First-principles data

Within PBEsol, NbNi2 (P6/mmm) (at 12 GPa) (remark: without LO-TO splitting) is found to have a maximum zone-center phonon frequency (no LO-TO splitting) of 304 cm⁻¹.
Within HISS, trigonal Ga<sub>2</sub>NiRh<sub>3</sub> (P-3m1) (remark: without LO-TO splitting) is found to have a maximum zone-center phonon frequency (no LO-TO splitting) of 255 cm⁻¹.